DFT results

triclinic MnCrO₃ (P-1, triclinic); r²SCAN+U; energy of formation: -2.2 eV per atom